## hexagonal germania, point defect H_O
DD-RSH-CAM results
minimum H–Ge interatomic distance in charge state +1: 1.50 Å
distance of the H atom from the lattice site, charge +1: 0.19 Å
minimum H–Ge interatomic distance in charge state 0: 1.72 Å
distance of the H atom from the lattice site, charge 0: 0.16 Å
minimum H–Ge interatomic distance in charge state -1: 1.50 Å
distance of the H atom from the lattice site, charge -1: 0.53 Å

## α-germanium monoselenide in Pnma, point defect H_i
r²SCAN+rVV10 results
minimum H–Ge interatomic distance in charge state +1: 1.52 Å
minimum H–Ge interatomic distance in charge state -1: 1.76 Å